| crystal | space group | case | functional | result |
|---|---|---|---|---|
| Hf5ZrC3N3 | Amm2 | S substituting for N (next to 5 Hf and 1 Zr), 16.7% S | hybrid DFT (HSE06) | N(E) within ~0.4 eV of E_F 0.184 states/eV per atom |
| Ni2 Te3 Ti1 | P21/m | neutral Te-site vacancy (next to 3 Ni and 1 Ti), 24-atom cell | rVV10 | N(E) within ~0.4 eV of E_F 0.852 states/eV per atom |
| N5 Nb2 Ti1 Zr2 | I4mm | - | SevenNet-0 (machine-learned potential) | bulk modulus B 297 GPa |
| Ba2 O6 Sn1 Zr1 | P4/mmm | neutral Sn self-interstitial, 30-atom cell | DFT (r2SCAN) | maximum host-atom displacement 0.803 Å |
| Te8 Ti5 | C2/m | neutral Ti-site vacancy (8-fold site), 26-atom cell | DFT (r2SCAN) | N(E) within ~0.4 eV of E_F 0.661 states/eV per atom |
| V2MoAu | P4/mmm | neutral V-on-Au antisite, 32-atom cell | rev-vdW-DF2 | N(E) within ~0.4 eV of E_F 1.096 states/eV per atom |
| Co1 Ni4(110) surface | I4/m | 3.9 Å film | hybrid DFT (HSE06) | N(E) within ~0.2 eV of E_F 0.210 states/eV per atom; spin polarization around the Fermi energy -10.40 %; largest local spin magnetic moment μ_spin 2.158 Bohr magnetons |
| Mn2AlCoC4 | C2 | - | hybrid DFT (HSE06) | N(E) within ~0.4 eV of E_F 0.176 states/eV per atom; spin polarization around the Fermi energy 92.71 %; largest local spin magnetic moment μ_spin 2.806 Bohr magnetons |